Computed values

amorphous SiO2 with 4.1 OH per nm², gain peak (mostly the umbrella of CH3 bonded to Si) in the infrared difference spectrum (after less before, reacting groups only, field normal to the surface, 20 cm-1 line width) of the step O-H* + SiMe3(NEt2) → O-SiMe2(NEt2)* + CH4, 1.5 nm² cell
functional: r2SCAN+rVV10
remark: such values missed their lab check in r2SCAN+rVV10; one small patch, and a learned potential made the glass; the product may have lower forms
harmonic vibrational wavenumber ν̃: 1280 1/cm

aqueous Si-N bond cleavage of SiF₂-NH in the SiF₂NH(SiH₂NH)₃ ring (silicon nitride cluster model) by water, +3 explicit H2O, pure H2O, associative
functional: ωB97M-V/SMD//B3LYP-D4
remark: this method missed its lab check; ωB97M-V's Si-N barriers are far below those from measured etch rates
ΔE‡_elec(gas) contribution to ΔG‡ (25 °C): -0.3 kJ/mol
implicit-solvent correction to the activation free energy at 25 °C: -15.4 kJ/mol
ZPE contribution to ΔG‡ at 25 °C: 8.1 kJ/mol
thermal enthalpy contribution to the Gibbs free energy of activation at 25 °C: -0.1 kJ/mol
−TΔS‡ at 25 °C: 46.5 kJ/mol